DFT results

cubic Sc2O3 (Ia-3), complex of an O vacancy and a N dopant on an O site (V(O)–N(O)), charge -1, C1 symmetry
functional: HSE06 at r2SCAN's lattice
mean distance from N to 4 Sc neighbours (for the defect's N): 2.066 Å